| formula | space group | case | theory | remark | calculated E_gap [eV] | experiment |
|---|---|---|---|---|---|---|
| aluminum diboride | - | thin film exposing the (10-11) face, ~10 Å thick, outermost Al replaced by Mn | PBEsol+DMFT | - | 0.00 | - |
| Br6GeSbTl | P312 | (11-20) slab, slab thickness = 3.6 Å | HSE06 | doubtful: the cells may differ in a second way, such as a distortion that only some of them made, so their differences needn't come from the stated change | 2.99 | - |
| indium tantalate | Cmmm | (100) slab, slab thickness = 6.8 Å | GW (G0W0@r2SCAN) | - | 4.18 | - |
| YPdAs2 | P4/nmm | - | HSE06 | - | 0.00 | - |
| Al4FeLa2Ni2Ru | P-4m2 | - | MGGAC | - | 0.00 | - |
| AgCl4Cs2Li | P4mm | - | HSE06 | - | 4.02 | - |
| bismuth scandate | R3c | - | HSE03 | - | 3.99 | - |
| BiScTe3 | R3m | 2D form, thickness of 2 layers | GW (G0W0@r2SCAN) | doubtful | 0.38 | - |
| strontium arsenide | Immm | (100) slab, slab thickness = 11.4 Å | HSE06 | - | 0.00 | - |
| TiCoNiGa | F-43m | - | HSE06 | - | 0.00 | - |
| Ba4N4ClF | C2 | - | r2SCAN | - | 0.00 | - |
| PuRh3 | Pm-3m | - | HSE06 | - | 0.00 | band gap = 0 eV (AuCu3 type, metallic, no gap) |
| Zr3CuP | Cmcm | - | TM | - | 0.00 | - |
| Ru5Sc4Zr | P4/mmm | (110) slab, slab thickness = 6.8 Å | PBEsol | - | 0.00 | - |
| MgZn2S3 | Imm2 | (010) surface, 5.8 Å film | WC | doubtful: the result may owe much to the strain of another method's geometry | 2.64 | - |
| Te2P2S | C2/m | - | DD-r2SCANH | - | 0.66 | - |
| Ni2YZn4 | - | thin film exposing the (100) face, film thickness ~10 Å, plane indexed on the ordered lattice, Hg replacing the outermost Zn atoms | HISS | - | 0.00 | - |
| Al8As7B2P2Sb | Pm | - | HSE12s | - | 0.17 | - |
| MoN7Ti4Zr2 | C2/m | (001) slab, slab thickness = 13.5 Å | PBEsol | - | 0.00 | - |
| Fe5Si4W | P4/mmm | - | PBEsol | - | 0.00 | - |
| Fe4NiPd2Pt2 | - | thin film exposing the (100) face, film thickness ~11 Å, plane indexed on the ordered lattice, Mn replacing the outermost Pd atoms | HSE06 | - | 0.00 | - |
| Co2La6Rh | P-31m | - | HSEsol | - | 0.00 | - |
| NZr4 | - | thin film exposing the (110) face, ~11 Å thick, outermost Zr replaced by Sn | HSE06 | - | 0.00 | - |
| Pb3Se5Sn2 | - | thin film exposing the (010) face, around 9 Å thick, {100} surface in the parent cubic setting | HSE06 | - | 0.90 | - |